Calculated properties

| Compound | Symmetry | Case | Method | Mean bond length d_Si–As from the defect Si to its 4 nearest As atoms (64-atom host supercell, 1×1×1 k-mesh) [Å] |
|---|---|---|---|---|
| CuAu-I ordered InGaAs2 | P-4m2 | Si on Ga's site, In and Ga in alternate (001) planes (the real alloy is mostly random), charge +1, D2d symmetry | RPBE at r²SCAN's lattice | 2.407 |